Calculated properties

Co₂GdGe₂ (space group I4/mmm)
functional: DFT (LDA)
magnetic moment per atom: 0.00 μB per atom

C₄H₆N₄O₃Se₂ (space group P-1)
functional: HSE06+D3(BJ)
calculated band gap Eg: 4.30 eV

MoTa₆ (space group I4/mmm), P = 3 GPa
functional: WC
N(E) within ~0.2 eV of EF: 1.141 states/eV per atom

Ti2NbAl5 (space group I4/mmm)
functional: DFT-r2SCAN
N(E) within ~0.2 eV of EF: 0.570 states/eV per atom

PdPt₄FeSb (space group P4/mmm)
functional: DFT-r2SCAN
lattice parameter a: 3.951 Å
lattice parameter c: 7.451 Å
density ρ: 15.20 g cm⁻³
average nearest-neighbor distance ⟨dNN⟩: 2.709 Å

Au₉MnTi₂ (space group P4/mmm)
functional: DFT-PBEsol
K0: 158 GPa

Ru₅AgCo₄ (space group P4/mmm), -2% uniaxial strain parallel to [100]
functional: DFT-PBEsol
calculated band gap Eg: 0.00 eV

PdNb2Se6 (space group C2/m), -0.75% biaxial strain in the (100) plane
functional: OFR2
N(E) within ~0.2 eV of EF: 0.533 states/eV per atom

Cs2NaVClF5 (space group I4mm), spins ferromagnetic
functional: DFT-PBEsol
mean atomic volume: 18.8 Å^3/atom

AlAu₅ (space group P4/mmm), -0.8% equibiaxial strain in (001)
functional: EAM (force field)
remark: doubtful: it relaxed to a cell whose proportions differ from the given one's by over 8%
mean atomic volume: 17.3 Å^3/atom

Ni₅Zn (space group P6/mmm)
functional: DFT-r2SCAN
magnetic moment per atom: 0.48 μB per atom

Ni₂MnMo (space group I4/mmm)
functional: DFT-r2SCAN
remark: doubtful
lattice parameter a: 3.618 Å
lattice parameter c: 7.446 Å
density ρ: 9.140 g cm⁻³
average nearest-neighbor distance ⟨dNN⟩: 2.559 Å